Simulation summary

Formula; Space group; Case; Method; Near-Fermi-level density of states (DOS, window half-width ≈ 0.4 eV) [states/eV per atom]
tetragonal La₂AlSi₂; P4/mbm; neutral La-on-Al antisite defect (LaAl), 30-atom cell; PBEsol; 0.493